## AgGeF6 in P-1
SevenNet-l3i5 (machine-learned potential) results
modulus of rigidity (Hill average): 12.05 GPa
VRH-averaged elastic modulus E: 30.59 GPa
isotropic Poisson ratio (VRH): 0.270
isotropic aggregate VP: 2.986 km s⁻¹
transverse wave speed cT in a polycrystalline solid: 1.677 km s⁻¹
Debye temperature from elastic wave velocities: 229.1 K